Simulation summary

Mg2SnF6 (space group P-31m) by r2SCAN -> electron mass (in the ab plane) 0.82 m_e, electron mass (along c) 0.72 m_e
Ca4AuIn (space group P2_1/m) by r2SCAN -> field gradient Vzz (In) -5.53 ×10²¹ V/m², field gradient's asymmetry (In) 0.80, quadrupole coupling size (In) 103 MHz, highest NQR line (In) 16.3 MHz